| crystal | system | theory | remark | stable charge from the valence band maximum to the conduction band minimum of Si<sub>0.75</sub>Ge<sub>0.25</sub> [e] |
|---|---|---|---|---|
| a Si dangling bond (backed by two Ge and one O) with added CH3 near the interface of HfO2/SiO2 on Si0.75Ge0.25(001) strained to Si | 0.4 Å into the Si0.75Ge0.25 from interface 4, the lower (001) face of Si0.75Ge0.25 against SiO2 | r²SCAN | one site in one model; shallow levels aren't counted; a lower structure may be missing | 0.00 |
| O dangling bond (backed by one Si) near the interface of SiO2 on Si0.75Ge0.25(001) strained to Si | 5.4 Å from interface 1 on the amorphous SiO<sub>2</sub> side | HISS | one site in one model; shallow levels aren't counted | -1 |